Simulation summary

r²SCAN+rVV10 predicts that the etch step (*O)2SiF2 + HCl(g) → (*O)SiClF2 + *OH (HCl breaking the Si-O back bond) on amorphous SiO2 with 4.1 F per nm² (at the Si that starts bonded to F at 1.56, F at 1.58, O at 1.60 and O at 1.61 Å, whose 1.61 Å bond breaks, 1.45 nm² cell) (remark: one patch of a glass that a learned potential made; one site of one small amorphous model; the surface is metastable, as it has a lower form; charges from the smooth valence density) has a Bader charge of the reacting O atom at the transition state of -1.56 e, a Bader charge of the reacting Si atom at the transition state of 3.23 e, a Bader charge of the reacting Cl atom at the transition state of -0.64 e and a Bader charge of the reacting H atom at the transition state of 0.62 e.